r2SCAN+rVV10 run on Si(100)-(2×1) with coadsorbed NH2 and H (one pair per dimer, all NH2 along one edge of the dimer row), loss peak (mostly the Si-H stretch of SiH bonded to three Si) in the infrared difference spectrum (after less before, reacting groups only, field normal to the surface, 20 cm-1 line width) of the step N-H* + HfCl4 → N-HfCl3* + HCl, 1.2 nm² supercell (remark: the product may have lower forms) finished: harmonic wavenumber = 2127 cm-1
rev-vdW-DF2 run on α-cristobalite SiO2(101) with 4.9 single silanols per nm², band of the wag of SiH2 bonded to two O (mixed with the Si-O stretch of OH bonded to Si; one mode per cell) at the reacting site after the step O-SiH3* + H2O → O-SiH2(OH)* + H2 (earlier: SiH3(NiPr2) binds at O-H and loses NiPr2 as HNiPr2), 1.6 nm² cell (remark: such values missed their lab check in r2SCAN+rVV10; the product may have lower forms) finished: harmonic wavenumber = 900 cm-1
DFT (PBEsol) run on OH-covered monoclinic HfO2(-111) (2.3 terminal OH nm⁻², 2.3 bridging OH nm⁻²), band of the antisymmetric deformation of CH3 bonded to O (6 modes per cell) at the reacting site after the step O-H* + Hf(OMe)4 → O-Hf(OMe)3* + MeOH, 1.3 nm² supercell (remark: such values missed their lab check in r2SCAN+rVV10; the product may have lower forms) finished: harmonic wavenumber (intensity-weighted mean) = 1425 cm-1
RPBE at r2SCAN's lattice run on beta-trisilicon tetranitride, complex of carbon incorporated on the silicon sublattice and carbon incorporated on the silicon sublattice, charge +1, Cs symmetry, local vibrational mode: the 3rd highest of 5, in a phonon gap (remark: its lab check passed, but had no case like this) finished: harmonic wavenumber = 792 cm-1
RPBE at r2SCAN's lattice run on alpha-aluminum(III) oxide [R-3c], complex of carbon incorporated on the oxygen sublattice and nitrogen incorporated on the oxygen sublattice, charge +3, C1 symmetry, local vibrational mode: the highest of 2, shared by the defect's C and N (remark: its lab check passed, but had no case like this) finished: harmonic wavenumber = 1461 cm-1